HSE06 hybrid DFT predicts that a lithium substitutional on gallium in gallium phosphide (GaP) (charge -1, spin 1/2, about C3v symmetry, nucleus: P with 3 Ga at 2.34 Å and 1 Li at 2.54 Å, with the most spin) (remark: the isotropic part lacks core polarization) has a weakest principal phosphorus-31 hyperfine coupling of -23.9 MHz, a ³¹P A-tensor principal component of second-largest magnitude of -23.9 MHz and a largest-magnitude principal value of the ³¹P hyperfine tensor of 473 MHz.